CsCdP [P63/mmc] by vdW-DF3-opt1 (remark: doubtful: the gap is so narrow that the bands may be inverted) => electron effective mass 0.04 mₑ